DFT results

According to MACE-MPA-0+D3(BJ) (machine-learned potential), Mg2SnSiN4 (I-4) has an energy of formation of -0.90 eV per atom.
According to rev-vdW-DF2, monoclinic C₆H₈As₂O₄S (P2₁/m, No. 11) (remark: doubtful: it includes the strain energy of another functional's geometry) has an energy of formation of -0.22 eV per atom.